First-principles data

Fr2SnTeSe2 [C2/m] / r²SCAN+rVV10 / average volume per atom 43.0 Å³/atom
Ca5LaIn4 [P4/mmm, tetragonal] / DFT (r2SCAN) / average volume per atom 30.9 Å³/atom